formula  space group  system  theory  remark  dipolar hyperfine coupling constant T of ¹⁸⁹Os (A∥ = A_iso + 2T) [MHz]
zinc-blende GaAs  F-43m  Os on Ga's site, charge 0, spin 1/2, about C3v symmetry, nucleus: Os with 4 As at 2.38 to 2.40 Å, part of the defect and with the most spin  HSE06  transition-metal guests' couplings missed their lab check; sensitive to the k-mesh; the orbital term is left out, and may be large; the isotropic part lacks core polarization; in a test radical the isotropic part was over 25% off the all-electron value  85.7